Calculations on the reaction SiH2(g) + CH3* → CH2(SiH3)* (insertion in a surface bond) at a surface Si atom on otherwise hydrogen-covered 4H-SiC(0001) (neighbouring Si atom carrying H, lateral cell area 0.98 nm²) with r²SCAN+rVV10 yield a length of the new Si-C bond in the product of 1.88 Å and a length of the new Si-H bond in the product of 1.48 Å.